Computed values

Bi11O16(PO4) (P1); DFT (r2SCAN); electron density of states mass: 6.4 m_e; effective density of conduction states at 300 K: 4.1e+20 per cm³; distance to the next conduction band: 1.55 eV; hole mass: 7.4 m_e; hole density of states mass: 7.7 m_e; effective density of valence states at 300 K: 5.4e+20 per cm³